Simulation summary

At the HSE06 level, the H-B pair (H$_\text{i}$–B$_\text{Si}$) in beta-silicon nitride (charge -1, spin 1/2, about C1 symmetry, nucleus: B with 4 N at 1.60 to 1.62 Å, part of the defect, 2.94 Å from the atom with the most spin) (remark: this charge is never the stable one; in a test radical the isotropic part was over 25% off the all-electron value) shows a principal ¹¹B hyperfine coupling constant of smallest magnitude of -0.68 MHz, an intermediate-magnitude principal value of the ¹¹B hyperfine tensor of -1.16 MHz, a principal ¹¹B hyperfine coupling constant with the largest absolute value of 1.67 MHz and a core-polarization contribution to the ¹¹B isotropic hyperfine coupling constant of 0.07 MHz.
According to r2SCAN, a substrate-free layer, 1.12 nm thick, parallel to the (10$\bar{1}$0) plane of molybdenum phosphide (P$\bar{6}$m2) (thickness: 8 atomic layers, surfaces: nonequivalent, top termination: P, temperature: 300 K, current direction: [0001]) (remark: not checked against measurements) has a ballistic conductance normalised to width of 8.06 G₀/nm, a Sharvin conductance per unit area of 0.557 ×10¹⁵ S/m², an area-normalized ballistic conductance relative to bulk of 0.758 and a conductivity ratio σ/σ$_{bulk}$ assuming equal, constant relaxation times of 0.417.
At the PBEsol (partly with r2SCAN force constants) + T-matrix and Boltzmann transport level, a substitutional Ce impurity at the Al site (Ce$_\text{Al}$) in sapphire (alumina) (defects of charge +1 at 1×10²⁰ cm⁻³, no scattering by free electrons or holes, mean over crystal directions) (remark: the same calculation in r2SCAN missed its lab check on dopants that give free carriers; the defect's scattering is probably a little low; may not be converged in the phonon mesh) shows a phonon thermal conductivity at room temperature with mean free paths limited to 20 nm by boundary scattering of 10.1 W/(m K), a phonon thermal conductivity at room temperature with mean free paths limited to 100 nm by boundary scattering of 14.9 W/(m K) and a phonon thermal conductivity at room temperature with mean free paths limited to 1000 nm by boundary scattering of 20.2 W/(m K).
According to HSE06 ΔSCF on r2SCAN geometries, an In atom (with a share of the trapped electrons; neighbours O at 2.19, 2.19 and 2.23 Å; H at 2.33 Å; nearest metal In at 3.02 Å; 2.1 Å from the defect) at an O vacancy holding one H (charge -1; as H on metal; the missing O was bonded to 2 In, 1 Ga and 1 Zn; nearest metals Zn at 1.9 Å, Ga at 2.0 Å, In at 2.1 Å, In at 2.4 Å and Ga at 3.4 Å) in amorphous In-Ga-Zn oxide (In:Ga:Zn = 3:1:2) (remark: not checked against measurements; a learned potential made the glass; it may ionize in a larger cell; metals trap two of the electrons, and in HSE06 such forms are almost never as stable as charge +1; without the cell's charged background, about 0.2 eV higher per unit of positive charge) has an In 3d chemical shift in binding energy, referenced to the average of all In sites in the defect-free film of -0.48 eV.